tetragonal As2 Ni4 Sc1 [P4₂/mnm, no. 136] by optPBE-vdW => density of states within about 0.4 eV of the Fermi level 0.785 states/eV per atom
rhombohedral Te8 Ti1 Zr3 [R3̄m, no. 166], at 1 GPa by r²SCAN+D3(BJ) (remark: doubtful) => density of states within about 0.4 eV of the Fermi level 0.301 states/eV per atom
rhombohedral N7 Nb2 Ti3 V2 [R3m, no. 160], at 5 GPa by AM05 => density of states within about 0.4 eV of the Fermi level 0.565 states/eV per atom
CoP2 [Pa-3] by SCAN => density of states within about 0.4 eV of the Fermi level 0.709 states/eV per atom